Calculations on a B-for-Ga substitution next to a N self-interstitial in hexagonal gallium nitride (charge +1, spin 1, about Cs symmetry, nucleus: Ga with 4 N at 1.90 to 1.96 Å, 2.74 Å from the atom with the most spin, mean of 2 alike) with PBEsol on HSE06 geometries yield a nuclear quadrupole coupling constant (NQCC) of gallium-69 of 42.0 MHz and an integrated spin magnetization in the atom's Voronoi volume of 0.039 electrons.

Calculations on a Fe-for-Ga substitution in IGZO (InGaZnO₄) (space group P2/m) (Ga and Zn ordered in rows, charge +1, spin 2, about Cs symmetry, nucleus: Ga with 5 O at 1.87 to 2.15 Å, 3.32 Å from the atom with the most spin, mean of 2 alike) with HSE06 hybrid DFT (remark: the sign means little, as η is near 1) yield a nuclear quadrupole coupling constant (NQCC) of gallium-69 of -8.34 MHz and a quadrupolar asymmetry parameter ηQ of 0.98.

Calculations on a Ga vacancy in beta-gallium oxide (charge +1, spin 1, on the Ga site with 4 O at a mean 1.84 Å, about C1 symmetry, nucleus: Ga with 6 O at 1.91 to 2.08 Å, 1.99 Å from the atom with the most spin) with r2SCAN on HSE06 geometries (remark: a lower, rearranged state exists; the state is in doubt) yield a nuclear quadrupole coupling constant (NQCC) of gallium-69 of 11.0 MHz and an integrated spin magnetization in the atom's Voronoi volume of -0.007 electrons.